MgNbRuRh in F-43m by DFT-r2SCAN → absorption cross section per unit volume of a small sphere in water from 400 to 700 nm 8.0 μm²/μm³, absorption cross section per unit volume of a small sphere in water from 700 to 1350 nm 3.6 μm²/μm³
Nb2AgO6 in P2_1/c by DFT-r2SCAN → spacing between the uppermost valence band and the next one of like spin 0.00 eV
Pd12TaLa3 in P4/mmm by DFT-r2SCAN → bulk modulus 135 GPa
Chevrel-phase Mo6KS8 by DFT-r2SCAN → calculated density 4.89 g/cm3
RuLa3Ba in Pmmm by DFT-r2SCAN (remark: metallic, and in good metals electrons carry most of the heat) → Pugh's ratio B/G 1.79, speed of sound (longitudinal) 2.59 km s⁻¹, shear wave velocity 1.47 km s⁻¹, mean sound speed 1.63 km s⁻¹, θD 141 K, κph,min 0.26 W/m-K
Sr2AgZn3Ge4 in P-4m2 by DFT-r2SCAN → free-carrier plasma energy without interband screening 4.16 eV, lowest unscreened intraband plasma energy over electric-field directions 3.05 eV, lowest plasmon energy ħω_pl 13.44 eV, opaque-surface solar absorptance α_sol 42 %, daylight transmittance of a 10 nm film 28 %, width of the photon-energy range with hyperbolic dispersion 0.31 eV
TaHf2Te6 in C2/m by r2SCAN+rVV10 → free-carrier plasma energy without interband screening 3.06 eV, lowest unscreened intraband plasma energy over electric-field directions 0.91 eV, lowest plasmon energy ħω_pl 17.76 eV, opaque-surface solar absorptance α_sol 59 %, daylight transmittance of a 10 nm film 64 %, width of the photon-energy range with hyperbolic dispersion 0.33 eV
TmPm2Rb3Se6 in C2/m by r2SCAN+rVV10 → distance between the nearest thulium and selenium atoms 2.85 Å, distance between the nearest promethium and selenium atoms 2.95 Å, distance between the nearest rubidium and selenium atoms 3.39 Å